Simulation summary

[HSE] Ag₂BrCl (100) (Fmm2, #42), 16.8 Å thick layer: electron affinity χ = 4.05 eV